According to PBE, ScTaAlGaSi₂ in #5 has a mean Al–neighbor distance (10 nearest neighbors) of 2.826 Å.